DFT results

We ran TM on the (101) surface of MgZr4Cu (P4/mmm) (12.1 Å film) and found that its average DOS within approximately ±0.2 eV of the Fermi level is 0.977 states/eV per atom. We ran HSE06 hybrid DFT on the (001) surface of Rh3Ni2CuAl6 (C2/m) (18.7 Å film) and found that its average DOS within approximately ±0.2 eV of the Fermi level is 0.303 states/eV per atom. We ran HSE12s on the (100) surface plane of FePd2Ni5 intermetallic (I4/mmm, tetragonal) (9.1 Å thick film) and found that its average DOS within approximately ±0.2 eV of the Fermi level is 0.239 states/eV per atom, its spin polarisation in the vicinity of the Fermi level is -11.65 % and its maximum local spin moment is 3.448 μ_B. When the (101) surface plane of Ca5Zn4Ga intermetallic (P4/mmm, tetragonal) (3.5 Å thick film) is calculated with SG4 (remark: doubtful), the average DOS within approximately ±0.2 eV of the Fermi level is 1.035 states/eV per atom.